Within HSE06, ordered Sn0.25Si0.75O2 (P2/m) is found to have a calculated band gap E_g of 5.1 eV. Within HSE12s, ZrAgGe2 (P4/nmm) is found to have a calculated band gap E_g of 0.0 eV. Within PBEsol, Ni2In (Fd-3m) (constrained to the Cu2In lattice) is found to have a calculated band gap E_g of 0.0 eV. Within HISS, TaMoC2 (P-6) is found to have a calculated band gap E_g of 0.0 eV. Within evGW@r2SCAN, AgRhS2 (R-3m) is found to have a calculated band gap E_g of 1.4 eV. zirconium germanate (ZrGeO4) (I-4m2) was studied in HSE06, where its calculated band gap E_g equals 4.8 eV. Within LDA, SrCd3O4 (Pm-3m) is found to have a calculated band gap E_g of 0.0 eV. Within HSE06, TaCu2Zn3 (P4/mmm) is found to have a calculated band gap E_g of 0.0 eV. ordered MgSn0.5Ge0.5Se3 (R3) was studied in r²SCAN, where its calculated band gap E_g equals 0.3 eV. Within DD-PBE0, SrCaNBr (R-3m) is found to have a calculated band gap E_g of 3.7 eV. MgVI4 (R-3m) (uniaxially strained by +3.6% along [11-20], zero transverse strain) was studied in PBE0 (remark: doubtful: the k-points may have missed a band edge, or a crossing of bands), where its calculated band gap E_g equals 4.4 eV. Within OFR2, LaCu2InO4 (P-3m1) (ε_biax = +1.5% in the (0001) plane) is found to have a calculated band gap E_g of 0.3 eV. Within HISS, Zr4AgAl3 (I4/mmm) is found to have a calculated band gap E_g of 0.0 eV. CsClF (I4/mmm) was studied in r²SCAN, where its calculated band gap E_g equals 3.6 eV. BaMgCd (P-6m2) was studied in HSE06, where its calculated band gap E_g equals 0.0 eV. Within TASK, 2H-BaNiO3 (P63/mmc) is found to have a calculated band gap E_g of 1.6 eV.